r2SCAN gives orthorhombic ZrWGe (space group Pnma, No. 62) a mean atomic volume of 17 Å³/atom. SOGGA predicts that the In<sub>Au</sub> defect (site 1 of 2) in rhombohedral Ba<sub>8</sub>RhAu<sub>4</sub> (space group R-3m, No. 166) (site fraction 1/8) has a density of states N(E) averaged over approximately E<sub>F</sub> ± 0.4 eV of 0.810 states/eV per atom. HISS gives the (11-20) surface of CdZn3Se2Te2 (space group P3m1) (6.3 Å film) an ionization potential (IP) of 6.4 eV. r2SCAN predicts that the B<sub>N</sub> defect (site 2 of 4) in trigonal ordered Ta<sub>0.25</sub>Nb<sub>1.75</sub>N (space group P3m1, No. 156) (site fraction 1/16) has a unit-cell parameter a of 3.125 angstrom, a c-axis length of 19.46 angstrom, a mean distance between the dopant and its 6 nearest neighbours of 2.202 angstrom and an atomic volume change ΔΩ/Ω<sub>0</sub> of 0.466 %. LDA gives tetragonal Cs<sub>2</sub>OsO<sub>4</sub> (space group I-42m, No. 121) an average electron effective mass of 2.50 m_e. optB88-vdW gives rhombohedral Ca<sub>2</sub>RuCuO<sub>6</sub> (space group R3, No. 146) a net magnetization of 0.1 μB per atom. r2SCAN gives orthorhombic Ca<sub>2</sub>H<sub>3</sub>F (space group Pmc2<sub>1</sub>, No. 26) a ΔH<sub>f</sub> of -1.5 eV/atom. GAM gives monoclinic Hf<sub>5</sub>C<sub>4</sub>N (space group C2/m, No. 12) (remark: doubtful: it includes the strain energy of another functional's geometry) a ΔH<sub>f</sub> of -0.5 eV/atom. r2SCAN gives the (001) surface of VPtB (space group Cmcm) (5.8 Å film) a mean nearest-neighbour distance of 2.030 angstrom, an extent of the slab's atomic coordinates along the surface normal of 4.425 angstrom and a shortest interatomic distance of 1.718 angstrom. r2SCAN predicts that Ag7InSn2 (space group C2/m) has a polycrystalline transverse sound velocity of 1.442 km/s and a Debye characteristic temperature from elastic data of 181.2 K. LDA predicts that the (010) facet of monoclinic CsAsH (space group C2/m, No. 12) (5.6 Å thick film) (remark: doubtful: it includes the strain energy of another functional's geometry) has a surface energy σ of 0.4 J m⁻². r²SCAN+D3(BJ) gives the V<sub>O</sub><sup>0</sup> defect (6-fold site) in tetragonal Li<sub>2</sub>MgTiO<sub>4</sub> (space group I-4m2, No. 119) (40-atom host supercell) a net spin magnetic moment per cell of 2 μB and a largest atomic spin magnetic moment of 0.213 μB. r2SCAN predicts that rhombohedral Co<sub>2</sub>Cu<sub>5</sub> (space group R-3m, No. 166) has a density of states N(E) averaged over approximately E<sub>F</sub> ± 0.4 eV of 0.446 states/eV per atom, an electron spin polarization in an energy window around E<sub>F</sub> of -37.75 % and a largest atomic spin magnetic moment of 1.892 μB. G0W0+BSE predicts that the (100) facet of orthorhombic AlB<sub>2</sub>PAs<sub>2</sub> (space group Imm2, No. 44) (3.5 Å thick film) has a binding energy E<sub>b</sub> of the lowest-energy direct exciton of 0.773 eV and a lowest dipole-allowed exciton energy of 2.256 eV. SevenNet-0 (machine-learned potential) gives tetragonal Zr<sub>5</sub>Ni<sub>2</sub>Pt (space group P-4m2, No. 115) a mean atomic volume of 18 Å³/atom. LDA gives the Ge<sub>Ga</sub> defect (site 2 of 8) in trigonal ordered GaSe<sub>0.625</sub>S<sub>0.375</sub> (space group P3m1, No. 156) (site fraction 1/24) (remark: doubtful) a net spin magnetic moment per cell of 0.250 μB and a largest atomic spin magnetic moment of 0.055 μB. r²SCAN+SOC gives Pb substituting for As in La2Ir4AsP3 (space group P-4m2) (1 in 4) (remark: doubtful: it includes the strain energy of another functional's geometry) an energy of substitution of 3.0 eV. HSE06 predicts that the V<sub>Pt</sub><sup>0</sup> defect in tetragonal Ta<sub>4</sub>Pt (space group I4/m, No. 87) (supercell size: 25 atoms, chemical potential limit: Ta-rich) (remark: doubtful: it includes the strain energy of another functional's geometry) has an E<sub>form</sub> of 2.5 eV. HSEsol predicts that the O<sub>F</sub> defect (2-fold site) in tetragonal Rb<sub>2</sub>CrF<sub>5</sub> (space group P4/mmm, No. 123) (site fraction 1/20) (remark: doubtful) has a computed maximum gap around the Fermi energy of 2.720 eV. PET-OMat-S (machine-learned potential) predicts that orthorhombic ordered Cd<sub>0.2</sub>Zn<sub>0.8</sub>S<sub>0.4</sub>Se<sub>0.6</sub> (space group Imm2, No. 44) has an incompressibility of 57 GPa. OFR2 predicts that the Ga<sub>Nb</sub> defect in cubic Nb<sub>3</sub>Te (space group Pm-3n, No. 223) (site fraction 1/24) (remark: doubtful: it includes the strain energy of another functional's geometry) has an energy of substitution of 1.4 eV. sX-LDA predicts that the (110) surface of Ag2TeS (space group Cmc21) (4.1 Å film) has a computed band gap of 2.1 eV. LDA gives the (010) facet of monoclinic In<sub>2</sub>B<sub>2</sub>PAs<sub>3</sub> (space group Cm, No. 8) (7.5 Å thick film) (remark: doubtful: it includes the strain energy of another functional's geometry) a surface energy σ of 0.4 J m⁻². r2SCAN gives the Sc<sub>Hf</sub> defect in cubic HfMoFe<sub>4</sub> (space group F-43m, No. 216) (site fraction 1/4) a unit-cell parameter a of 6.914 angstrom, a mean distance between the dopant and its 16 nearest neighbours of 2.900 angstrom and an atomic volume change ΔΩ/Ω<sub>0</sub> of -0.220 %. MS2 gives gamma-ZrH (space group P4<sub>2</sub>/mmc, No. 131) a density of states N(E) averaged over approximately E<sub>F</sub> ± 0.4 eV of 0.524 states/eV per atom. r²SCAN+D3(BJ) gives a sheet of LaH2I (space group P-3m1) (2 layers) an electron affinity χ of 3.8 eV. PBEsol+DMFT predicts that the (100) facet of monoclinic Co<sub>2</sub>Pt<sub>4</sub>Ni<sub>3</sub> (space group C2/m, No. 12) (12.2 Å thick film) has a largest paramagnetic-state d-shell local moment at long times of 1.831 μB, a maximum equal-time d-shell moment of 1.990 μB and a quasiparticle mass enhancement of 3.400. HSE06 gives the (100) facet of tetragonal LaPtAuSi<sub>2</sub> (space group P4/nmm, No. 129) (8.6 Å thick film) a workfunction of 4.2 eV. r2SCAN gives the B<sub>i</sub><sup>0</sup> defect in orthorhombic AuAg<sub>4</sub>In<sub>7</sub> (space group Amm2, No. 38) (24-atom host supercell) a maximum atomic displacement in the host lattice of 0.293 angstrom. r²SCAN+D3(BJ) predicts that Br(S) (site 4 of 4) in W₂VReS₈ (space group Pmm2) (1 in every 16 substituted) has a unit-cell parameter a of 3.157 angstrom, a b lattice parameter of 12.41 angstrom, a c-axis length of 5.479 angstrom, a mean distance between the dopant and its 3 nearest neighbours of 2.586 angstrom and an atomic volume change ΔΩ/Ω<sub>0</sub> of 1.837 %. PBEsol predicts that the Al<sub>V</sub><sup>0</sup> defect in tetragonal VCo<sub>9</sub>Al<sub>2</sub> (space group P4/mmm, No. 123) (pure-element reservoirs, 48-atom supercell) (remark: doubtful) has an E<sub>form</sub> of 0.3 eV. HLE16 predicts that the P<sub>O</sub> defect (site 3 of 4) in orthorhombic ordered Sn<sub>0.25</sub>Ge<sub>0.75</sub>O<sub>2</sub> (space group Pmmm, No. 47) (site fraction 1/32) (remark: doubtful) has a computed maximum gap around the Fermi energy of 0.508 eV.